Simulation summary

Task: estimate the DFT-PBE result for a gallium-on-platinum substitution in IrPt4 (No. 87) (6.25% Ga substitution).
Answer: density of states within about 0.4 eV of the Fermi level 1.289 states/eV per atom